First-principles data

bcc W Σ5 (210)[001] symmetrical tilt grain boundary with S impurity (energetically preferred interstitial position, 0.90 nm² of boundary area per solute atom) was studied in DFT-r2SCAN (remark: this method missed its lab check), where its E_seg relative to a substitutional site in bulk W (negative if bound) equals -2.71 eV.